Calculated properties

Task: estimate the PBEsol ΔSCF on r2SCAN+rVV10 geometries result for an Al atom (in C5H13AlO; bonded to 2 C and O, and to O of the surface) of reacted AlMe2(OiPr) (turned into C5H14AlO2 (with OH from the slab, on Si)) on (100) surface of Si0.5Ge0.5 with each dimer capped by OH at silicon and H at germanium, the groups alternating sides along the row (adsorption density 0.82 nm⁻²) (remark: its lab check passed, but had no case like this; one random arrangement of the alloy; its calibration, in a metal, may not carry over; other products may be lower).
Answer: core-level Al 2p3/2 binding energy (from the vacuum level of the adsorbate-free surface, calibrated to one measured line) 77.53 eV

Q: What does HSE06 ΔSCF on r2SCAN+rVV10 geometries give for an Al atom (bonded to 3 Cl, and to F of the surface) of intact adsorbed AlCl3 on fluorinated monoclinic HfO2(-111), with 18.3 F per nm² (coverage 0.76 per nm²) (remark: its lab check passed, but had no case like this; the surface is metastable, as it has a lower form; its calibration, in a metal, may not carry over; a bond of the surface opens)?
A: The core-level Al 2p3/2 binding energy (from the vacuum level of the adsorbate-free surface, calibrated to one measured line) is 82.21 eV.

Task: estimate the PBEsol ΔSCF on r2SCAN+rVV10 geometries result for a surface Al atom (bonded to 6 Al, and to Cl of the adsorbate; 0.3 Å above the adsorbate-free surface's top heavy atom) beside the adsorbed product of the step TiCl4 → TiCl3* + Cl* on adsorbate-free Al(111) (adsorption density 0.91 nm⁻²) (remark: its lab check passed, but had no case like this; the product may have lower forms).
Answer: core-level Al 2p3/2 binding energy (from the Fermi level, calibrated to one measured line) 73.06 eV and core-level Al 2p3/2 binding-energy shift (relative to the substrate's own line) 0.42 eV

Q: What does r2SCAN ΔSCF on r2SCAN+rVV10 geometries give for an Al atom (in C3H9AlN; bonded to N, and to O and 2 Ir of the surface) of reacted AlH3(NMe3) (split into C3H11AlN (on Ir and O) and H (on Ir)) on Ir(111) with a quarter monolayer of O adsorbed at fcc hollows in a (2×2) pattern (adsorption density 0.98 nm⁻²) (remark: its lab check passed, but had no case like this; its calibration, in a metal, may not carry over; other products may be lower)?
A: The core-level Al 2p3/2 binding energy (from the Fermi level, calibrated to one measured line) is 73.08 eV.

Task: estimate the PBEsol ΔSCF on r2SCAN+rVV10 geometries result for a surface Al atom (bonded to 3 O, and to Cl of the adsorbate; 0.3 Å above the adsorbate-free surface's top heavy atom; one of 3 alike) beside intact adsorbed NbCl5 on bare alpha-Al2O3 (0001) (adsorption density 0.73 nm⁻²) (remark: its lab check passed, but had no case like this; its calibration, in a metal, may not carry over; at best metastable, as a reacted form is lower).
Answer: core-level Al 2p3/2 binding energy (from the vacuum level of the adsorbate-free surface, calibrated to one measured line) 78.71 eV

Q: What does r2SCAN ΔSCF on r2SCAN+rVV10 geometries give for an Al atom (bonded to 3 Cl, and to N of the surface) of intact adsorbed AlCl3 on fully NH-covered TiN(111), with NH on the N sites that continue the bulk lattice (adsorption density 1.08 nm⁻²) (remark: its lab check passed, but had no case like this; an idealized termination; its calibration, in a metal, may not carry over; a bond of the surface opens)?
A: The core-level Al 2p3/2 binding energy (from the Fermi level, calibrated to one measured line) is 74.58 eV.

Q: What does r2SCAN ΔSCF on r2SCAN+rVV10 geometries give for an Al atom (in CH3AlCl; bonded to C and Cl, and to Br of the surface) of reacted AlMe2Cl (split into CH3AlBrCl (with Br from the slab, with no bond to the surface) and CH3 (on Si)) on 2×1-reconstructed Si(100) slab with both atoms of every dimer singly Br-terminated (adsorption density 0.85 nm⁻²) (remark: its lab check passed, but had no case like this; its calibration, in a metal, may not carry over; other products may be lower)?
A: The core-level Al 2p3/2 binding energy (from the vacuum level of the adsorbate-free surface, calibrated to one measured line) is 79.56 eV.

Task: estimate the HSE06 ΔSCF on r2SCAN+rVV10 geometries result for an Al atom (in C4H10AlO; bonded to O and C, and to 2 N of the surface) of reacted AlMe2(OiPr) (split into C4H10AlO (on Al and N) and CH3 (on Al)) on bare, unpassivated (10-10) AlN (adsorption density 0.59 nm⁻²) (remark: its lab check passed, but had no case like this; its calibration, in a metal, may not carry over; other products may be lower).
Answer: core-level Al 2p3/2 binding energy (from the vacuum level of the adsorbate-free surface, calibrated to one measured line) 78.88 eV

Q: What does PBEsol ΔSCF on r2SCAN+rVV10 geometries give for an Al atom (bonded to 2 C, and to N of the surface) of intact adsorbed AlMe3 on bare GaN(10-10) (coverage 1.01 per nm²) (remark: its lab check passed, but had no case like this; partly dissociated, with a bond stretched by over 18%; its calibration, in a metal, may not carry over; at best metastable, as a reacted form is lower)?
A: The core-level Al 2p3/2 binding energy (from the vacuum level of the adsorbate-free surface, calibrated to one measured line) is 78.46 eV.

Q: What does r2SCAN ΔSCF on r2SCAN+rVV10 geometries give for an Al atom (bonded to 3 C, and to Ge of the surface) of intact adsorbed AlEt3 on bare Ge(100) p(2×2) surface with tilted dimers (adsorption density 0.78 nm⁻²) (remark: its lab check passed, but had no case like this; its calibration, in a metal, may not carry over; at best metastable, as a reacted form is lower)?
A: The core-level Al 2p3/2 binding energy (from the vacuum level of the adsorbate-free surface, calibrated to one measured line) is 76.36 eV.

Q: What does RPBE ΔSCF on r2SCAN+rVV10 geometries give for an Al atom (in C4H10AlO; bonded to O and C, and to 2 W of the surface) of the adsorbed product of the step AlMe2(OiPr) → AlMe(OiPr)* + Me* on bare W(110) (coverage 0.88 per nm²) (remark: its lab check passed, but had no case like this; its calibration, in a metal, may not carry over; the product may have lower forms)?
A: The core-level Al 2p3/2 binding energy (from the Fermi level, calibrated to one measured line) is 72.73 eV.